crystal  symmetry  method  density [g/cm³]  energy above competing phases [meV/atom]  cohesive energy [eV/atom]  states at Fermi level [per eV per atom]
IrZn  P-6m2  r²SCAN  15.46  20  4.52  0.37